Computed values

compound	symmetry	case	method	remark	hole conductivity effective mass (directional harmonic mean) [m₀]
C10H4Cl2N2S	P-1	at 6 GPa	HSE06+D3	doubtful	0.981